Computed values

Formula; Space group; System; Functional; Result
SnZn2SiP4; I-4; Ag at an interstitial site; r²SCAN, against HSE06's band edges; "donor energy level below the bottom of the conduction band 0.16 eV; acceptor ionization energy ΔEA from the valence band edge 1.78 eV; energy separation between the deepest defect level and the nearest band edge 0.16 eV"
Rb2SiAs2; Ibam; -; HSE06; calculated band gap 1.71 eV